Compound, System, Method, Remark, Result
bare Cu(111) surface, "reaction [C8H17O3P]H* + HfCp(NMe2)3 → [C8H17O3P]Hf(C5H5)(NMe2)2* + HNMe2 (HfCp(NMe2)3 = (cyclopentadienyl)tris(dimethylamido)hafnium) at a full inhibitor layer of octylphosphonic acid (bound by OctPO3H2 → PC8H18O3* + ½ H2; 5.4 per nm²), 1.48 nm² supercell, gas pressure 10 Pa", transition-state theory on r2SCAN+rVV10, "not checked against measurements; from a constrained structure, not a true saddle; with estimated vibrations", log10 of the prefactor of the reaction from the adsorbed state in s⁻¹ (250 °C) 12.7; log10 of the rate constant of the reaction from the adsorbed state in s⁻¹ (250 °C) -89.1
bare Ru(0001), "reaction HfCp(NMe2)3 → C11H22HfN3* + H* (by C-H scission; HfCp(NMe2)3 = (cyclopentadienyl)tris(dimethylamido)hafnium) at a full inhibitor layer of benzenethiol (bound by PhSH → C6H5S* + ½ H2; 1.9 per nm²), 1.57 nm² cell, gas at 10 Pa", transition-state theory on r2SCAN+rVV10, "not checked against measurements; assumes that the H is carried off; the inhibitors move aside, over an unknown barrier; with estimated vibrations", "log10 of the net rate per site in s⁻¹, ignoring competing reactions (150 °C) -9.3; log10 of the net rate per site in s⁻¹, ignoring competing reactions (250 °C) -8.8; log10 of the net rate per site in s⁻¹, ignoring competing reactions (350 °C) -8.5"
bare TiN(100), "Mo(CO)6 adsorbed on a full inhibitor layer of butanal (bound by butanal → C4H7O* + ½ H2; 5.6 per nm²), 1.78 nm² cell", transition-state theory on rev-vdW-DF2//r2SCAN+rVV10, not checked against measurements; with estimated vibrations, log10 of the rate constant of molecular desorption in s⁻¹ (150 °C) 12.5
wurtzite CoO(0001) with 5.7 bridging OH per nm² (a model of cobalt's native oxide), "reaction O-H* + Ru(EtCp)2 → O-Ru(EtCp)* + EtCpH (Ru(EtCp)2 = bis(ethylcyclopentadienyl)ruthenium) at a full inhibitor layer of 3-hexyne (bound by hexyne + H* → C6H11*; 2.8 per nm²), less one molecule per cell,, 1.40 nm² cell, gas at 10 Pa", transition-state theory on r2SCAN+rVV10, not checked against measurements; with estimated vibrations, "log10 of the net rate per site in s⁻¹, ignoring competing reactions (150 °C) -23.1; log10 of the net rate per site in s⁻¹, ignoring competing reactions (250 °C) -18.9; log10 of the net rate per site in s⁻¹, ignoring competing reactions (350 °C) -16.0"
OH-terminated amorphous SiO2 (4.1 OH nm⁻²), "reaction O-H* + MoCl5 → O-MoCl4* + HCl at a full inhibitor layer of octylphosphonic acid (bound by OctPO3H2 + OH* → PC8H18O3* + H2O; 4.1 per nm²), less one molecule per cell,, 1.45 nm² supercell, gas pressure 10 Pa", transition-state theory on HSE06-D3(BJ)//r2SCAN+rVV10, not checked against measurements; an unconfirmed saddle; one patch of a glass that a learned potential made; the reference layer relaxed to a lower form; the separated products may be too high; the slab has a lower form; with estimated vibrations, "log10 of the net rate per site in s⁻¹, ignoring competing reactions (250 °C) -5.5; log10 of the net rate per site in s⁻¹, ignoring competing reactions (400 °C) -4.5; log10 of the net rate per site in s⁻¹, ignoring competing reactions (550 °C) -3.8"
"Mo(110), with half a layer of O in threefold hollows (2×1)", "reaction Ru(tmm)(CO)3 → Ru(tmm)(CO)2* + CO* (Ru(tmm)(CO)3 = tricarbonyl(trimethylenemethane)ruthenium), 1.12 nm² cell", optB88-vdW//r2SCAN+rVV10, r2SCAN+rVV10 missed its lab check on barriers, transition-state energy (relative to the separated reactants) -0.41 eV
"amorphous HfO2 surface with 6.7 OH per nm², after Ru(cymene)(chd) adsorption via H transfer from O-H* to chd, giving O-Ru(cymene)(chd·H)*", "reaction Ru(cymene)(chd·H)* + H2 → Ru(chd·H)(H2)* + cymene (with the co-reactant's H-H bond parted), 1.19 nm² supercell, gas pressure 10 Pa", transition-state theory on HSE06-D3(BJ)//r2SCAN+rVV10, not checked against measurements; a lower path may exist; a structure isn't fully relaxed; crowded by its periodic images; one patch of a glass that a learned potential made; the saddle may be that of another motion; with estimated vibrations, log10 of the rate constant of the reaction from the adsorbed state in s⁻¹ (250 °C) 0.7
bare W(110) surface, "reaction [C4H9S]* + AlEt3 → Et* + [C4H9S]AlEt2 (AlEt3 = triethylaluminium) at a full inhibitor layer of butanethiol (bound by BuSH → C4H9S* + ½ H2; 6.1 per nm²), less one molecule per cell,, surface cell area 1.48 nm²", optB88-vdW//r2SCAN+rVV10, "not checked against measurements; from a constrained structure, not a true saddle; its electronic state is in doubt; the reference layer relaxed to a lower form", activation barrier (from the adsorbed state) 1.57 eV
Si0.5Ge0.5(100)-(2×1) with the dangling bond of each dimer atom saturated by one H, "reaction Ge-H* + PH2(tBu) → Ge-PH2* + isobutane (PH2(tBu) = (tert-butyl)phosphine), surface cell area 1.22 nm²", optB88-vdW//r2SCAN+rVV10, r2SCAN+rVV10 missed its lab check on barriers; a lower path may exist; a structure isn't fully relaxed; one random arrangement of the alloy, activation barrier (from the adsorbed state) 2.71 eV; transition-state energy (relative to the separated reactants) 2.24 eV
"amorphous Si3N4 with 4.3 NH2 and 4.3 NH per nm², carrying the product of N-H* + Ru(cymene)(chd) → N-Ru(cymene)(chd·H)*", "reaction Ru(cymene)(chd·H)* + H2 → Ru(chd·H)(H2)* + cymene (with the co-reactant's H-H bond parted), surface cell area 1.16 nm²", r2SCAN+rVV10, crowded by its periodic images; one patch of a glass that a learned potential made; the reference surface relaxed to a lower form; the saddle covers only part of the step; the slab has a lower form; the surface rearranged as it relaxed, "Ru-H distance at the transition state (a bond that the reaction forms) 1.62 Å; Ru-C distance at the transition state (a bond that the reaction breaks, shorter of two) 2.25 Å; Ru-C distance at the transition state (a bond that the reaction breaks, longer of two) 2.43 Å; lower bound on the transition state's imaginary frequency 689 cm-1; zero-point correction to the transition-state energy (relative to the separated reactants) 0.10 eV"
Si(110) surface with each topmost Si atom capped by one hydrogen atom, "reaction Si-H* + MoCl5 → Si-MoCl4* + HCl, surface cell area 1.25 nm²", r2SCAN+rVV10, this method missed its lab check on barriers; a spin crossing wasn't calculated, activation barrier (from the adsorbed state) 1.03 eV; transition-state energy (relative to the separated reactants) 0.54 eV
OH-terminated amorphous Al2O3 (7.2 OH nm⁻²), "WCl5 adsorbed on a full inhibitor layer of bis(dimethylamino)dimethylsilane (bound by SiMe2(NMe2)2 + H* → SiC4H12N* + C2H7N; 1.8 per nm²), surface cell area 1.11 nm²", transition-state theory on rev-vdW-DF2//r2SCAN+rVV10, not checked against measurements; it binds more strongly between the inhibitors; one patch of a glass that a learned potential made; rates may be too high at low temperature; the slab has a lower form; with estimated vibrations, Arrhenius activation energy of molecular desorption (400 °C) 0.76 eV; log10 of the rate constant of molecular desorption in s⁻¹ (250 °C) 11.3; log10 of the rate constant of molecular desorption in s⁻¹ (400 °C) 13.0